{"compound": "α-Ge", "system": "C–S complex (C_Ge–S_Ge), at the measured lattice, charge +1, spin 1/2, about C3v symmetry, nucleus: S with 3 Ge at 2.40 Å, part of the defect, 3.29 Å from the atom with the most spin", "method": "r2SCAN on HSE06 geometries", "³³S nuclear quadrupole coupling constant [MHz]": 24.1, "atomic spin population (Voronoi partitioning) [electrons]": 0.020}
{"compound": "h-BN-like GaN with 16.7% In substitution on the cation sublattice, layers constrained to be planar", "system": "clamped to the wurtzite phase's (0001) plane at -3% biaxial strain, one quasi-random Ga40In8N48 cell", "method": "r2SCAN+rVV10", "remark": "not checked against measurements", "a [Å]": 3.139, "lattice constant c [Å]": 5.977}
{"compound": "3C-SiC", "system": "Co at the Si position (Co_Si), net spin 0 μB at charge +1 and 1 μB at charge 0", "method": "r2SCAN + one-dimensional multiphonon theory with HSE06 coupling", "remark": "from an extrapolated curve; other routes probably dominate; such values missed their lab check badly, and real capture can be far faster", "direct MPE electron capture cross section at 300 K (initial charge +1) [cm²]": 8.9e-16}
{"compound": "reaction IrCp(CO)2* → IrCp(CO)* + CO* on Ir(211) precovered with 1.6 (Cp) per nm²", "system": "1.82 nm² cell", "method": "optB88-vdW//rev-vdW-DF2", "remark": "the same calculation in rev-vdW-DF2 missed its lab check on clean surfaces' barriers", "forward barrier Ea,fwd, referenced to the adsorbed reactant [eV]": 0.03, "TS energy vs. gas-phase reactant [eV]": -4.57, "ETS(covered) − ETS(clean), both relative to the gas phase [eV]": 0.09}
{"compound": "F-covered Nb(110) at a coverage of 6.5 F atoms/nm², starting from the clean surface", "system": "reaction F(g) → F(surface), 0.92 nm² cell", "method": "r2SCAN+rVV10", "remark": "this method missed its lab check", "mean ΔE_rxn from zero up to this coverage [eV]": -6.03}
{"compound": "α-PbO2-type TiO2 supercell of 16 formula units with 2 Ti replaced by Ga and another 1 by Mo", "system": "lowest arrangement found, stress-free", "method": "LDA", "remark": "the same calculation in r2SCAN+rVV10 missed its lab check; these methods wrongly put other TiO2 phases below rutile; the α-PbO2-type cell's phonons weren't tested", "relative energy (rutile = 0) [meV per formula unit]": -22.7}
{"compound": "bixbyite In2O3", "space_group": "#206", "system": "Mo at the In position (Mo_In), charge +2, spin 1/2, on the In site with 6 O at a mean 2.19 Å, about C2 symmetry, nucleus: In with 6 O at 2.11 to 2.29 Å, 3.39 Å from the atom with the most spin, mean of 2 alike", "method": "HSE06", "remark": "the isotropic part lacks core polarization", "A(¹¹⁵In) principal value (smallest in magnitude) [MHz]": 195, "¹¹⁵In A-tensor principal component (middle in magnitude) [MHz]": 195, "largest-magnitude principal value of the ¹¹⁵In hyperfine tensor [MHz]": 210}
{"compound": "cleavage of the Si–Si bond in the Si cluster model Si(SiH3)F2-SiH3 by aqueous HF2⁻", "system": "no further explicit waters, etchant at 1 mol/L, associative path", "method": "ωB97M-V/C-PCM//B3LYP-D4", "remark": "this method missed its lab check; the change with temperature is unreliable; with so few waters the barrier may be far off", "log10 of the Eyring rate constant per bond (s⁻¹) at 80 °C and 1 M etchant": 3.8}